r2SCAN+rVV10 predicts that the reaction Te-O + H2O → Te-OH + H-O of one molecule with one Te-O bond in amorphous TeO2 (at one 2.11 Å bond picked for a low transition state, with the attacked Te bonded to 4 O, and the leaving O to 2 Te at an angle of 125° to the bond, in the product) (remark: a learned potential made the glass; other bonds change too) has a distance from the attacked Te to the leaving O of 3.40 Å, a distance from the attacked Te to the molecule's O of 2.21 Å, a distance from the molecule's O to the transferred H of 1.71 Å and a distance from the leaving O to the transferred H of 1.00 Å.

rev-vdW-DF2 predicts that the reaction Ti(N(CH3)2)2Cl2* → Ti(N(CH3)2)Cl2* + N(CH3)2* on Al-terminated γ-TiAl(110) precovered with 17.5 Al per nm² (1.37 nm² cell) has a Ti-N distance in the transition state (breaking bond) of 3.11 Å, a magnitude of the transition state's imaginary frequency (rigid slab) of 144 cm-1, a net Bader charge on the adsorbate in the transition state of -1.55 e and a zero-point correction to the forward barrier of -0.05 eV.

r2SCAN-D4//ωB97X-D3(BJ) gives an intermediate of the gas-phase silylation Rh(hfac)(CO)2 + SiH2Cl2 → Rh(SiHCl2)(CO)2 + Hhfac (singlet, whose only reacting bonds are the old Rh-O and the new Rh-Si; Hhfac: hexafluoroacetylacetone (enol), hfac: hexafluoroacetylacetonate) (remark: not checked against measurements) an enthalpy at 298 K relative to the separated reactants of -15.4 kJ/mol.

r²SCAN gives a Zn atom (bonded to 4 O; 3.42 Å from the defect) at an O vacancy (charge +2; the missing O was bonded to 2 Ga and 1 Zn; nearest metals Ga at 2.1 Å, Zn at 2.6 Å, Zn at 3.0 Å, Ga at 3.3 Å and Zn at 3.4 Å) in amorphous Ga-Zn mixed oxide with a molar Ga-to-Zn ratio of 1:5 (remark: such values missed their lab check; a learned potential made the glass; the sign means little, as η is near 1) a quadrupole coupling C_Q of ⁶⁷Zn of -10.2 MHz and a field-gradient asymmetry η of 0.94.

GGA-PBEsol gives the band of the in-plane vibration of H bonded to three Rh (mixed with the up-and-down vibration of H bonded to three Rh; the higher in wavenumber of 2 such; one mode per cell) at the reacting site after the step SiH2Cl* → SiH2* + Cl* (earlier: SiH2Cl2 dissociates at its bond to Cl) on uncovered (111) face of rhodium (1.0 nm² cell) (remark: not checked against measurements; the product may have lower forms) an infrared intensity (per cell, field normal to the surface) of 0.4 km/mol.

GGA-PBEsol gives Si-terminated CoSi2(111)/Ru(0001) coincidence interface with Mo on the Co site (one solute atom per 0.86 nm², matched at 7:13 surface cells, rotated by 5.2°, Ru strained by 2% and 2%) (remark: the same calculation in r2SCAN missed its lab check; an idealized interface, with no sites tried inside the Ru; the conductor would break within itself first) a Rice-Wang change in the work of separation per solute atom (negative if embrittling) (solute on the Ru fracture surface) of 2.09 eV.

transition-state theory on RPBE//r2SCAN+rVV10 gives the etch step (*O)SiF3 + H2O(g) → *OH + SiF3(OH)(g) (H2O breaking the last Si-O back bond; once the site has reacted with 1 HF) on α-quartz SiO2(0001) at a coverage of 9.7 F nm⁻² (1.44 nm² cell) (remark: r2SCAN+rVV10 missed its lab check on barriers) a log10 of the rate of crossing the barrier in s⁻¹ (from the gas at 1 Torr, per free site, 25 °C) of -21.3, a log10 of the rate of crossing the barrier in s⁻¹ (from the gas at 1 Torr, per free site, 250 °C) of -11.6 and a log10 of the rate of crossing the barrier in s⁻¹ (from the gas at 1 Torr, per free site, 600 °C) of -6.2.

PBEsol ΔSCF on r2SCAN geometries predicts that Ga on Al's site next to Ti on Al's site in wurtzite AlN (P63mc) (charge +1, atom: Ti with 4 N at 1.92 Å, part of the defect) (remark: such values missed their lab check, which had only other elements) has a core-level Ti 2p binding-energy shift (relative to Ti on Al's site at charge +1) of -0.05 eV.

rev-vdW-DF2 gives the reaction SiICH3* → SiCH3* + I* on Si-terminated ZrSi2(021) (axes c < a < b) (remark: not checked against measurements) a reaction energy (each species adsorbed separately) of -0.92 eV.

r²SCAN gives Ga replacing As near the interface between an Al2O3 overlayer and cation-terminated In0.5Ga0.5As(001) (2.6 Å into the In0.5Ga0.5As from interface 1, the upper cation-terminated (001) face of In0.5Ga0.5As against Al2O3, at a site bonded to 2 Ga + 2 In) (remark: one site in one model; includes a wider rearrangement of the stack; not converged with the cell's size; its depth differs with its charge; the same calculation in HSE06 missed its lab check) an effective correlation energy U (charge +1) of -0.60 eV and an effective correlation energy U (charge 0) of 1.11 eV.

r²SCAN predicts that a Ga atom (with a share of the trapped electrons; neighbours O at 1.85, 1.98 and 1.98 Å; nearest metal Ga at 2.53 Å; 1.54 Å from the defect) at an O vacancy with one H 2.0 Å away (charge -1; as H on metal; the missing O was bonded to 3 Ga; the metals nearest to the vacant site are Ga at 1.2 Å, Ga at 1.5 Å, Ga at 2.9 Å, Ga at 3.3 Å and Ga at 3.5 Å) in amorphous Ga-Zn mixed oxide with a molar Ga-to-Zn ratio of 5:1 (remark: a learned potential made the glass; metals trap two of the electrons; includes a lasting rearrangement of the glass) has a gain of s electrons in the atom's sphere (relative to the same atom without the defect) of 0.09.

DD-PBE0 predicts that diffusion of the pair of substitutional La and a vacancy on Hf sites in bulk monoclinic HfO2 (charge -5) (remark: the same calculation in r2SCAN missed its lab check; no finite-size charge correction) has a migration barrier of 3.53 eV.